Ni2AuCu (I-4m2, no. 119), neutral nickel vacancy (site 1 of 2), 32-atom cell, chemical potentials of the pure elements by r²SCAN+rVV10 (remark: doubtful: it includes the strain energy of another functional's geometry) -> defect formation energy 0.73 eV
Mo5Ag(100) (P2/m, no. 10), film 5.3 angstroms in thickness by r²SCAN+SOC -> density of states within about 0.2 eV of the Fermi energy 0.767 states/eV per atom